First-principles data

## Ag5Cu4 [R3], Li substituting for Ag (site 1 of 3), 1 in 20
r²SCAN+SOC results
remark: doubtful: it includes the strain energy of another functional's geometry
energy of substitution: -0.44 eV

## Sc-Pd-Ni-Zn compound Sc₄PdNi₂Zn [R3̄m], substitutional Ti impurity at the Sc site (next to 4 Ni, 1 Pd and 3 Zn), 1 in 16
BEEF-vdW results
remark: doubtful: it includes the strain energy of another functional's geometry
energy of substitution: 0.50 eV

## ZrO2 [P42/nmc], Ca substituting for Zr, 1 in 16
MACE-MPA-0 (machine-learned potential) results
energy of substitution: 4.56 eV

## Sc₃SiC [Pm3̄m], substitutional Ni impurity at the Si site, 1 in 7
PBEsol results
energy of substitution: 1.95 eV